Crystal & Space group & Theory & Result \\
\hline
TlCrS2 & P21/m & r²SCAN & hole effective mass at 15° from the normal to the bc plane 1.1 m_0; hole eff. mass (b direction) 1.6 m_0; hole effective mass at 15 degrees from the crystallographic c direction 4.7 m_0 \\
yttrium titanium tantalate & P2₁/c & r²SCAN & r2SCAN band gap without spin-orbit coupling 3.93 eV \\